Computed values

According to r2SCAN+rVV10 with HSE06 band edges, P-6m2 MoP(0001) on 6H SiC(0001)B (remark: this method failed a lab check: a barrier's change between two metals on one substrate) has an n-type Schottky barrier of 0.62 eV and a p-type Schottky barrier of 2.29 eV.

At the a dielectric-dependent hybrid + SOC level, β-Al0.25In0.5Ga1.25O3/β-Ga2O3 on β-Al0.5In0.25Ga1.25O3(−201) (remark: this method failed a lab check: barrier for holes) shows a valence band discontinuity ΔE_v (positive if higher in β-Al0.25In0.5Ga1.25O3) of 0.328 eV.